{"formula": "bare NiSi(010), in the setting Pnma, whose b is the shortest axis", "case": "surface Si atom (bonded to 4 Ni and Si, and to Cl of the adsorbate; level with the adsorbate-free surface's top heavy atom; one of 2 alike) beside intact adsorbed InCl3, coverage 0.89 per nm²", "xc": "r2SCAN+rVV10", "remark": "the thin slab distorts; the surface is metastable, as it has a lower form; partly dissociated, with a bond stretched by over 18%; at best metastable, as a reacted form is lower", "shortest Si–Ni bond length [Å]": 2.25, "longest Si–Ni bond length [Å]": 2.42, "silicon–silicon bond length [Å]": 2.51, "Si–Cl bond length to the adsorbate [Å]": 2.16}